Simulation summary

Mn4Si7 (P-4c2) (-0.8% uniaxial strain along [001]) was studied in r2SCAN meta-GGA, where its hole effective mass (harmonic mean over directions) equals 1.898 m_0, its energy relative to the unstrained structure equals 0.891 meV/atom and its σ (uniaxial, tension positive) equals -3.080 GPa.
Within DFT (PBEsol), AuCs2As (Cmcm, no. 63) (fixed Cs2AuSb cell) is found to have a hole effective mass (harmonic mean over directions) of 0.973 m_0.
BiSF (P63mc) (on the lattice of BiSeF) was studied in TASK, where its hole effective mass (harmonic mean over directions) equals 0.917 m_0.
Al2Ga5N7 (Imm2, no. 44) (Imm2 atomic arrangement with 29% mixed pairs) was studied in SOGGA, where its hole effective mass (harmonic mean over directions) equals 0.669 m_0.
C30H20 (P-1, no. 2) (under an applied pressure of 1 GPa) was studied in rVV10 (remark: doubtful), where its hole effective mass (harmonic mean over directions) equals 5.585 m_0.
Within vdW-DF-cx, K2AlH5 (P4/mmm) is found to have a hole effective mass (harmonic mean over directions) of 0.887 m_0, a G_VRH of 16.31 GPa, a Young's modulus (Voigt–Reuss–Hill average) of 39.14 GPa, a second-order elastic constant C11 of 45.60 GPa and a second-order elastic constant C12 of 1.05 GPa.
α-dimagnesium tricarbide (+1% equibiaxial strain in (001)) was studied in rSCAN (remark: doubtful), where its hole effective mass (harmonic mean over directions) equals 1.237 m_0.
Within r2SCAN meta-GGA, Ga3In2P4As (Cm, no. 8) is found to have a hole effective mass (harmonic mean over directions) of 0.200 m_0.
thortveitite-type magnesium diarsenate was studied in r2SCAN meta-GGA, where its hole effective mass (harmonic mean over directions) equals 1.387 m_0 and its median energy of optical transitions equals 11.20 eV.
Bi2Mg3S2Cl8 (C2/m, no. 12) was studied in rev-vdW-DF2+U, where its hole effective mass (harmonic mean over directions) equals 2.230 m_0.
Within PBEsol+D3(BJ), Bi2CdS4 (R-3m, no. 166) (-0.75% [1-100] uniaxial strain) is found to have a hole effective mass (harmonic mean over directions) of 0.341 m_0, an energy relative to the unstrained structure of 0.309 meV/atom and a σ (uniaxial, tension positive) of -0.575 GPa.
Within AM05, Pb2MoO5 (lead oxymolybdate) (I4mm, no. 107) is found to have a hole effective mass (harmonic mean over directions) of 0.954 m_0.
Within BEEF-vdW, Al3GaSbPAs2 (Imm2, no. 44) (Imm2 atomic arrangement with 100% mixed pairs) is found to have a hole effective mass (harmonic mean over directions) of 0.219 m_0.
Within DFT (PBEsol), melilite-type ZnCa2Ge2O7 (remark: doubtful) is found to have a hole effective mass (harmonic mean over directions) of 1.241 m_0.
Within r2SCAN meta-GGA, TaMg2N3 (C2/c, no. 15) is found to have a hole effective mass (harmonic mean over directions) of 0.606 m_0.
Sr2Sc2O5 (P4/mmm) was studied in SCAN+rVV10, where its hole effective mass (harmonic mean over directions) equals 1.162 m_0.